DFT results

crystal & symmetry & system & theory & remark & result \\
\hline
SrCa3Ir2Ag2N2 & Fmmm & - & HSE06 & - & density of states within about 0.2 eV of the Fermi energy 0.367 states/eV per atom; VRH shear modulus G 43.02 GPa; aggregate Young's modulus Y (VRH) 109.4 GPa; Poisson's ratio νH in the Hill approximation 0.271; speed of sound (longitudinal, polycrystalline) 4.473 km s⁻¹; transverse elastic wave velocity in the polycrystal 2.506 km s⁻¹ \\
Pt2CoCr & P4/mmm & +1.5% equibiaxial strain in (001) & r2SCAN & - & density of states within about 0.2 eV of the Fermi energy 1.105 states/eV per atom; spin polarization near the Fermi level -22.99 %; max. atomic spin moment ms 3.063 Bohr magnetons \\
VRb2Br5 & I4mm & -2.4% axial strain in the [001] direction & WC & doubtful: the average over energy may be far from the value at the Fermi level itself, and can even change the other way & density of states within about 0.2 eV of the Fermi energy 0.802 states/eV per atom \\
NbFeGa5 & P4/mmm & - & r2SCAN & - & density of states within about 0.2 eV of the Fermi energy 0.458 states/eV per atom \\